Formula	Space group	Theory	Result
LiNbRh2	Fm-3m	DFT-PBE	density 8.80 g/cm³; energy above competing phases -85 meV/atom; cohesive energy 5.47 eV/atom; states at Fermi level 0.32 per eV per atom
Th3GeO8	I-42m	DFT-r2SCAN	density 8.75 g/cm³; cohesive energy 7.23 eV/atom
Pd3HgSn8	Pm-3m	DFT-r2SCAN	density 8.40 g/cm³; cohesive energy 3.41 eV/atom; states at Fermi level 0.401 per eV per atom
BaCo12B6	R-3m	DFT-r2SCAN	density 7.76 g/cm³; energy above competing phases 53 meV/atom; cohesive energy 5.18 eV/atom; states at Fermi level 0.45 per eV per atom